## LiIr in P-6m2, r2SCAN structure
r2SCAN + Boltzmann transport with a constant mean free path results
remark: this method missed its lab check; so anisotropic that a polycrystal's value can lie far from the mean; numerically unsure, as it hardly conducts in one direction
apparent carrier density from the size of the mean Hall coefficient at 295 K: 4.73 ×10²² cm⁻³

## gas-phase reaction Mn(MeCp)(CO)3 → Mn(CO)3 + MeCp
a collision-limit estimate on CCSD(T)//PBE0-D3(BJ) results
remark: not checked against measurements; a ground state's spin is unsure; a large T1 diagnostic
log10 of an upper bound on the high-pressure rate constant in s⁻¹ (200 °C): -36.8
log10 of an upper bound on the high-pressure rate constant in s⁻¹ (300 °C): -26.5
log10 of an upper bound on the high-pressure rate constant in s⁻¹ (400 °C): -19.2

## amorphous InGaZnO_x (In/Ga/Zn molar ratio 1/3/2), O atom (bonded to 1 In, 1 Ga and 1 Zn; 2.63 Å from the defect) at an O vacancy holding two H (charge +2; as one H on metal and a hydroxyl; the missing O was bonded to 1 In, 1 Ga and 2 Zn; nearest metals Ga at 1.7 Å, Zn at 2.1 Å, Zn at 2.3 Å, In at 2.8 Å and Ga at 3.5 Å)
DFT-r2SCAN results
remark: not checked against measurements; a learned potential made the glass; without the cell's charged background, about 0.2 eV higher per unit of positive charge; with the core hole its sign may differ
initial-state O 1s binding-energy shift (relative to its element's mean in the defect-free film): 0.00 eV
initial-state O 1s binding-energy shift (relative to the same atom without the defect): 0.44 eV

## adsorbed CH2C on Co/Si-terminated CoSi(100)
r2SCAN+rVV10//rev-vdW-DF2 results
remark: the same calculation in rev-vdW-DF2 missed its lab check; the slab's lower magnetic state isn't used
formation energy (against CH4(g) and H2(g)): 2.59 eV

## hydrogen-passivated Si(100)-2×1 surface with a single H on every dimer atom, surface Si atom (bonded to 3 Si, and to N of the adsorbate; level with the adsorbate-free surface's top heavy atom) beside the adsorbed product of the step Si-H* + HfCp(NMe2)3 → Si-NMe2* + HfH(C5H5)(NMe2)2, coverage 0.85 per nm²
r2SCAN ΔSCF on r2SCAN+rVV10 geometries results
remark: the product may have lower forms
core-level Si 2p3/2 binding energy (from the vacuum level of the adsorbate-free surface, calibrated to one measured line): 104.39 eV
core-level Si 2p3/2 binding-energy shift (relative to the substrate's own line): 0.54 eV
initial-state part of the Si 2p3/2 shift (relative to the substrate's own line): 0.24 eV
final-state (screening) part of the Si 2p3/2 shift (relative to the substrate's own line): 0.30 eV

## gas-phase dissociative ionization e⁻ + V(O)Me → VMe + O⁺ + 2 e⁻
ωB97M-V//ωB97X-D3(BJ) results
remark: not checked against measurements
thermochemical threshold energy at 0 K: 20.03 eV

## SiMe3(NHSiMe3) adsorbed on bare Mo(110), coverage 0.89 per nm², intact
r2SCAN+rVV10 results
remark: this method missed its lab check
adsorption energy (negative if bound): -1.08 eV

## overall reaction Ni(PF3)4 (g) + 2SiHCl3 (g) + 2H2 (g) → NiSi2 (s) + 4PF3 (g) + 6HCl (g)
ωB97M-V with measured sublimation enthalpies and rev-vdW-DF2's formation energy of the solid results
remark: this method missed its lab check
reaction enthalpy at 298 K: 4.55 eV

## anatase TiO2 supercell of 8 formula units with 2 Ti replaced by Sc and 2 Li added interstitially, lowest arrangement found, stress-free, space group P-1, the ideal anatase cell's axes a ≤ b, single domain at 0 K and fixed strain
DFT-PBEsol results
remark: the same calculation in r2SCAN+rVV10 missed its lab check; functionals give different space groups
lowest principal static permittivity: 21.5
middle principal static permittivity: 44.7
highest principal static permittivity: 83.6

## AlCl3 adsorbed on β-Si3N4(0001) with 6.0 OH and 6.0 NH per nm², coverage 0.67 per nm², intact
RPA+rSE@PBEsol//r2SCAN+rVV10 results
remark: not checked against measurements; counts from the monomer, though the vapour can be largely dimers; the surface is metastable, as it has a lower form; a bond of the surface opens
adsorption energy (negative if bound): -2.09 eV

## chlorine incorporated in place of oxygen in an amorphous oxide of In, Ga and Zn in the atomic ratio 2:3:1, at an O site originally bonded to Ga at 1.83 Å, In at 2.01 Å, In at 2.33 Å, Fermi level at the conduction band minimum, against ½Cl2 and ½O2
DFT-HSE06 results
remark: a learned potential made the glass; not checked against measurements; one site in one model
formation energy (charge +1): 2.39 eV

## SiCl4* on NiSi(010) (Ni/Si termination, cell with b < a < c)
detailed balance with unit sticking on rev-vdW-DF2 results
remark: this method missed its lab check on binding energies
log10 of the desorption rate constant in s⁻¹ (200 °C): 12.1
log10 of the desorption rate constant in s⁻¹ (300 °C): 12.6
log10 of the desorption rate constant in s⁻¹ (400 °C): 13.0

## gas-phase reaction LiI → Li + I
a collision-limit estimate on r2SCAN-D4//PBE0-D3(BJ) results
remark: not checked against measurements
log10 of an upper bound on the high-pressure rate constant in s⁻¹ (200 °C): -22.1
log10 of an upper bound on the high-pressure rate constant in s⁻¹ (300 °C): -15.7
log10 of an upper bound on the high-pressure rate constant in s⁻¹ (400 °C): -11.2

## reaction Al(CH3)2Cl2* + RhCl2* → Al(CH3)Cl2* + Rh(CH3)Cl2* on the Al/Rh-terminated RhAl(110) surface
rev-vdW-DF2 results
remark: a lower path, on which other bonds change too, may exist
Al-C distance in the transition state (breaking bond): 2.99 Å
C-Rh distance in the transition state (forming bond): 2.07 Å
magnitude of the transition state's imaginary frequency (rigid slab): 47 cm-1
net Bader charge on the adsorbate in the transition state: -1.49 e
zero-point correction to the forward barrier: 0.00 eV

## pair of neutral Y and Hf atoms in vacuum, lowest electronic state found, classical scattering by the repulsive part of the potential, Y striking Hf at rest, by laboratory energy
scalar-relativistic r2SCAN results
remark: not checked against measurements
nuclear stopping cross section (at 150 eV): 331 eV Å²
nuclear stopping cross section (at 449 eV): 641 eV Å²
nuclear stopping cross section (at 1498 eV): 1220 eV Å²
nuclear stopping cross section (at 4494 eV): 2030 eV Å²

## 0.25 ML O(fcc)/Ir(111)-(2×2)
PBEsol on r2SCAN+rVV10 geometries results
work function: 5.7 eV

## decomposition of adsorbed SiIN(C(CH3)(NCH3))(CH3) to adsorbed Me-amd and SiI on Ni-terminated δ-phase Ni2Si(100) (lattice parameters b < a < c), Me-amd: N,N'-dimethylacetamidinate
rev-vdW-DF2 results
N-Si distance in the transition state (breaking bond): 2.83 Å
magnitude of the transition state's imaginary frequency (rigid slab): 123 cm-1
net Bader charge on the adsorbate in the transition state: -0.08 e
zero-point correction to the forward barrier: -0.02 eV

## gaseous GeH2(SMe2), name: (dimethyl sulfide)dihydridogermanium
binary-encounter-Bethe (BEB) theory on Hartree-Fock orbitals with an ωB97M-V threshold results
remark: not checked against measurements
peak total electron-impact ionization cross section: 14.2 Å²
electron energy at the peak of the ionization cross section: 62 eV

## gas-phase ion-pair formation e⁻ + SnH(OMe)3 → Sn(OMe)3⁺ + H⁻ + e⁻
PBE0-D3(BJ)//ωB97X-D3(BJ) results
remark: not checked against measurements
thermochemical threshold energy at 0 K: 9.86 eV

## elementary step MoH2* + * → MoH* + H* on Mo5Si3(110) with Si termination
harmonic transition-state theory on optB88-vdW//rev-vdW-DF2 results
remark: the same calculation in rev-vdW-DF2 missed its lab check on barriers
log10 of the forward rate constant in s⁻¹ (200 °C): 12.8
log10 of the forward rate constant in s⁻¹ (300 °C): 12.9
log10 of the forward rate constant in s⁻¹ (400 °C): 12.9
log10 of the backward rate constant in s⁻¹ (300 °C, per site at unit coverages): 12.6

## amorphous SiO2 with 4.1 OH per nm², reaction O-H* + Ru(EtCp)2 → O-Ru(EtCp)* + EtCpH (Ru(EtCp)2 = bis(ethylcyclopentadienyl)ruthenium) at a full inhibitor layer of butyl(dimethylamino)dimethylsilane (bound by SiMe2(nBu)(NMe2) + H* → SiC6H15* + C2H7N; 2.1 per nm²), less one molecule per cell,, 1.45 nm² cell
rev-vdW-DF2//r2SCAN+rVV10 results
remark: not checked against measurements; one patch of a glass that a learned potential made; the separated products may be too high; the slab has a lower form
reaction energy (from the separated reactants to the separated products): 1.81 eV

## a regular Si atom (as a self-trapping site) near the interface of monoclinic HfO2(001) on amorphous SiO2, 0.6 Å into the amorphous SiO2 from interface 1, at a site bonded to 4 O
DFT-HSE06 results
remark: one site in one model; the carrier is trapped on other atoms nearby; this method missed its lab check; includes rebonding
mass-weighted displacement ΔQ between the charge states (+2/0): 8.9 amu^½ Å

## ZB gallium monoarsenide, oxygen–vacancy defect pair (O_As–V_Ga), charge -1, spin 1/2, about Cs symmetry, nucleus: O with 3 Ga at 2.00 Å, part of the defect, 4.35 Å from the atom with the most spin
r2SCAN on HSE06 geometries results
quadrupole coupling eQVzz/h of ¹⁷O: 7.40 MHz
net spin on the atom (in its Voronoi cell): 0.002 electrons

## PtTe in R-3m, r2SCAN structure
r2SCAN + Boltzmann transport with a constant mean free path results
remark: this method missed its lab check; without dispersion, so weakly bound layers or chains may lie too far apart
ordinary weak-field Hall coefficient at 295 K (negative if electron-like) (field along a): 1.61 ×10⁻¹⁰ m³/C
ordinary weak-field Hall coefficient at 295 K (negative if electron-like) (field along c): 2.08 ×10⁻¹⁰ m³/C
ordinary weak-field Hall coefficient at 295 K (negative if electron-like) (averaged over directions): 1.77 ×10⁻¹⁰ m³/C

## α-Al2O3 in R-3c, C on O's site next to a vacancy of O, charge +1, spin 1/2, about C1 symmetry, nucleus: Al with 4 O at 1.77 to 2.03 Å and 1 C at 1.87 Å, 1.87 Å from the atom with the most spin
DD-PBE0 on HSE06 geometries results
quadrupole coupling eQVzz/h of ²⁷Al: -17.0 MHz
net spin on the atom (in its Voronoi cell): 0.005 electrons

## gas-phase dissociative electron attachment e⁻ + Ph → C6H4 (SMILES c1ccccc#1) + H⁻, parent molecule: phenyl radical
PBE0-D3(BJ)//ωB97X-D3(BJ) results
remark: not checked against measurements
thermochemical threshold energy at 0 K: 3.19 eV

## t-HfO2 (space group P42/nmc) with 6.25% Ce placed in adjacent cation planes in turn, the planes perpendicular to b of the polar phase, stress-free, Hf30Ce2O64 cell
r2SCAN+rVV10 results
effective coordination number of Ce: 7.7
mean bond length of Ce: 2.289 Å
effective coordination number of Hf: 6.6
mean bond length of Hf: 2.141 Å
effective coordination number of O: 3.3
mean bond length of O: 2.150 Å

## wurtzite GaN in P63mc, P on N's site next to interstitial H, charge +1, Cs symmetry, local vibrational mode: the 2nd highest of 6 found about its light atoms, a bend or wag of H across its bond to N
PBEsol at r2SCAN's lattice results
remark: the structure may be metastable in r2SCAN
harmonic wavenumber: 1102 cm-1

## MoO2(NH3)Cl adsorbed on Mo/N-terminated β-Mo2N(001)
r2SCAN+rVV10//rev-vdW-DF2 results
remark: the same calculation in rev-vdW-DF2 missed its lab check; some starts fell apart, so it may be short-lived
formation energy (against Mo(s), HCl(g), NH3(g), H2O(g) and H2(g)): -5.16 eV

## substitutional Zn at the Mo site 1.5 Å below the Si-terminated Mo3Si(110) surface, Zn relaxes off the site
rev-vdW-DF2 results
height of Zn above the clean surface's top atoms: -0.15 Å
displacement of Zn from the lattice site: 1.38 Å
distance from Zn to the nearest Si: 2.34 Å
distance from Zn to the nearest Mo: 2.70 Å
Bader charge of Zn: -0.07 e
largest displacement of a host atom: 0.16 Å

## elementary step CH3CCH* + * → CH3CC* + H* on Al3Ti(110) with Al termination
rev-vdW-DF2 results
C-H distance in the transition state (breaking bond): 1.70 Å
magnitude of the transition state's imaginary frequency (rigid slab): 797 cm-1
net Bader charge on the adsorbate in the transition state: -2.37 e
zero-point correction to the forward barrier: -0.18 eV

## IGZO in R3m, platinum at an interstitial site (Pt_i)
r2SCAN with HSE06 band edges results
remark: a lower state may be missing; spin-orbit coupling matters here, and is left out; less sure for a partly filled d or f shell; an unsure finite-size correction; the host's gap may be too narrow
transition level above valence band (+4/+2): 1.04 eV
transition level below conduction band (+4/+2): 1.98 eV